Sr2NbRuO6 (I4/m)
functional: DFT-r2SCAN
remark: doubtful
DOS near E_F (about ±0.4 eV): 0.251 states/eV per atom
electron spin polarization in an energy window around E_F: -88.50 %